Computed values

At the r²SCAN level, potassium interstitial in amorphous Ru₄₆W₂₈N₂₆ (optimized from starting points in the largest free-volume pockets, avg. over sites) (remark: a learned potential made the glass) shows a Bader charge of K (at rest) of 0.69 e, a Bader volume of K (at rest) of 14.2 Å³, a magnetic moment of K (at rest) of 0 μB and a distance from K to its nearest atom (at rest) of 2.57 Å.

At the PBEsol level, polar Pca2₁ HfO₂ with cation-site fractions of 3.12% Si and 3.12% Ce (zero pressure, one Hf₃₀SiCeO₆₄ SQS) (remark: not checked against measurements) shows a lattice constant a of 5.246 Å, a lattice constant b of 5.015 Å and a lattice constant c of 5.045 Å.

At the level of a mean-field microkinetic model on rev-vdW-DF2 (worse than guessing on published processes), thermal ALD of CuAl on Al/Cu-terminated η2-CuAl(001) (axes b < c < a) from [CuCl]3, then Al(CH3)3, then H2 (doses: 10 Pa for 2 s then 100 Pa for 10 s then 100 Pa for 10 s, with 5 s purges) (remark: this model missed its lab check; growth may be false or begin too cold, as the functionals may put it too far downhill; growth from the precursor alone may be false; saturation is unsure, as dense layers rebuild the surface; self-limited growth, off the film's composition, with solid C favoured) shows a net Al growth per cycle (100 °C) of 0.00 atoms/nm², a net Cu growth per cycle (100 °C) of 7.2 atoms/nm², a net Al growth per cycle (300 °C) of 1.4 atoms/nm² and a net Cu growth per cycle (300 °C) of 9.3 atoms/nm².

At the optB86b-vdW level, WSe₂, 6 layers, AbA CaC AbA BcB CaC AbA stacking (sites labeled bottom to top, uppercase for anions and lowercase for cations) (remark: not checked against measurements; sensitive to the choice of valence shells) shows a spacing between the facing atomic planes of layers 1 and 2 (from the bottom) of 3.198 Å, a spacing between the facing atomic planes of layers 2 and 3 (from the bottom) of 3.198 Å, a spacing between the facing atomic planes of layers 3 and 4 (from the bottom) of 3.198 Å, a spacing between the facing atomic planes of layers 4 and 5 (from the bottom) of 3.197 Å and a spacing between the facing atomic planes of layers 5 and 6 (from the bottom) of 3.197 Å.

According to r²SCAN+rVV10, a stepped Al(100) surface with a single Cr adatom at a close-packed step (remark: this method missed its lab check on barriers) has a hopping barrier on the upper terrace of 0.644 eV, a hopping barrier along the step's foot of 0.344 eV, a barrier for descending the step by a hop, from its upper edge of 0.935 eV, a Ehrlich-Schwoebel barrier by a hop (descent saddle less terrace saddle) of 0.262 eV, a barrier for descending the step by exchange, from its upper edge of 0.468 eV and a Ehrlich-Schwoebel barrier by exchange (descent saddle less terrace saddle) of -0.206 eV.

At the harmonic transition-state theory on r²SCAN+rVV10//rev-vdW-DF2 level, the reaction Ti(N(CH3)2)3(Cp)* → Ti(N(CH3)2)3* + (Cp)* on Si-terminated C54-TiSi2(111) precovered with 13.2 H per nm² (simulation cell of 1.82 nm² in the surface plane) (remark: the same calculation in rev-vdW-DF2 missed its lab check on clean surfaces' barriers; the surface itself rearranges; counts from the reactant's rearranged layer; the top may be too high, as its layer is in a higher form than the reactant's; the search may have missed a lower arrangement of the layer; may include a further rebuilding of the surface; may be too fast, as any rise to the separated fragments isn't counted) shows a log10 of the reaction probability per collision from the gas (300 °C, if the layer doesn't block it) of -12.0.

At the r²SCAN+rVV10 level, NO(ads) on clean Cu(100) (adsorbed as the whole molecule, 0.99 per square nanometre) shows a shortest bond from adsorbate N to surface Cu of 2.06 Å and a largest change in N-O bond length on adsorption of 0.083 Å.

At the rev-vdW-DF2//r²SCAN+rVV10 level, the reaction WF6 → WF5* + F* (dissociative adsorption) on clean a-InGaZnO₄ slab (periodic cell with a 1.16 nm² cross section) (remark: not checked against measurements; one patch of a glass that a learned potential made; other bonds change too) shows a reaction energy (from the separated reactants to the product) of -2.07 eV.